DFT results

[r²SCAN] C dangling bond (backed by three Si, a C adatom on the hollow site) near the interface of SiO2 on the polar faces of 4H-SiC (model 3), 0.4 Å inside the amorphous SiO2 layer from interface 1, which it forms with the Si face ((0001)) of 4H-SiC (remark: one site in one model; shallow levels aren't counted): stable charge with the Fermi level at the VBM of 4H-SiC = 0.00 e, stable charge with the Fermi level at the CBM of 4H-SiC = -1 e